DFT results

DFT-r2SCAN run on antiperovskite BInSc3 (space group Pm-3m), spin-unpolarized finished: density = 4.22 g/cm³, cohesive energy = 4.62 eV/atom, states at Fermi level = 0.835 per eV per atom
r²SCAN+rVV10 run on MnSr2Te6 (space group Amm2) finished: density = 5.69 g/cm³, energy above competing phases = 88 meV/atom, cohesive energy = 3.44 eV/atom, states at Fermi level = 0.15 per eV per atom
DFT-r2SCAN run on cubic antiperovskite HNa3Se finished: density = 2.72 g/cm³, energy above competing phases = 24 meV/atom, cohesive energy = 2.47 eV/atom
DFT-r2SCAN run on In2Se3 (space group R3m) finished: density = 5.47 g/cm³, energy above competing phases = -20 meV/atom, cohesive energy = 3.16 eV/atom [measured: In2Se3 (orthorhombic): density 5.67 g/cm³; In2Se3 (phase not stated): cohesive energy 3.05 eV per atom (heats of formation)]
DFT-r2SCAN run on BaSb2Se4Te6 (space group C222_1), spin-unpolarized finished: density = 5.03 g/cm³, cohesive energy = 2.69 eV/atom
r²SCAN+rVV10 run on Cl3HgK (space group Pnma) finished: density = 4.42 g/cm³, energy above competing phases = -18 meV/atom, cohesive energy = 2.58 eV/atom
r²SCAN+rVV10 run on Cs2HgGeSe4 (space group C2/c) finished: density = 5.23 g/cm³, energy above competing phases = -3 meV/atom, cohesive energy = 3.01 eV/atom
DFT-r2SCAN run on ScAl5N5 (space group P3m1) finished: density = 3.31 g/cm³, energy above competing phases = 70 meV/atom, cohesive energy = 5.71 eV/atom, states at Fermi level = 0.09 per eV per atom
DFT-r2SCAN run on Ce3N4 (space group I-43d), spin-unpolarized finished: density = 7.77 g/cm³, cohesive energy = 5.94 eV/atom
r²SCAN+rVV10 run on Sc3P2Te (space group P-3m1) finished: density = 4.35 g/cm³, energy above competing phases = 24 meV/atom, cohesive energy = 5.36 eV/atom, states at Fermi level = 0.25 per eV per atom
DFT-r2SCAN run on Al3Mn4Si5 (space group C2) finished: density = 5.12 g/cm³, cohesive energy = 4.13 eV/atom
DFT-PBEsol run on Ag3HfPd2 (space group P4/mmm) finished: density = 12.10 g/cm³, energy above competing phases = 60 meV/atom, states at Fermi level = 0.35 per eV per atom
DFT-PBEsol run on NaLa2Si2SBr (space group R3m) finished: density = 4.64 g/cm³, energy above competing phases = 77 meV/atom, states at Fermi level = 0.28 per eV per atom
DFT-HSE06 run on ScAl7N8 (space group Cm) finished: density = 3.31 g/cm³, energy above competing phases = 84 meV/atom
DFT-r2SCAN run on NiAl2 (space group Fm-3m) finished: density = 4.17 g/cm³, states at Fermi level = 0.414 per eV per atom
r²SCAN+rVV10 run on InS3Sb (space group Pnma) finished: density = 4.26 g/cm³, energy above competing phases = 42 meV/atom, cohesive energy = 3.43 eV/atom